Crystal	Space group	System	Method	Calculated E_gap [eV]	experiment
HfO2	Pca21	(100) surface, 7.8 Å film	HSE06@PBE	5.94	HfO2 (phase not stated): band gap = 6.0 eV (gate dielectric)